Simulation summary

| formula | symmetry | system | method | remark | result |
|---|---|---|---|---|---|
| rhombohedral Zr₃S₂Se₄ | R3, #146 | -2% uniaxial strain along [0001] | GFN1-xTB (tight binding) | doubtful: it relaxed to a cell whose proportions differ from the given one's by over 8% | min. optical phonon freq. at Γ (imag. as negative) 46.42 1/cm |
| trigonal Cs₂AgRhCl₆ | P3̄m1, #164 | +2% biaxial strain in the (10-10) plane | DFT-r2SCAN | - | min. optical phonon freq. at Γ (imag. as negative) 40.20 1/cm; average ε∞ 3.042; isotropically averaged refractive index n(λ → ∞) 1.744 |
| tetragonal CdHgS₂ | I4̄2d, #122 | +1% biaxial strain in the (100) plane | DFT-PBEsol | - | min. optical phonon freq. at Γ (imag. as negative) 31.58 1/cm |
| CdSiN2 | I-42d | at 20 GPa | DFT-r2SCAN | - | min. optical phonon freq. at Γ (imag. as negative) 135.1 1/cm; average ε∞ 5.149; isotropically averaged refractive index n(λ → ∞) 2.269 |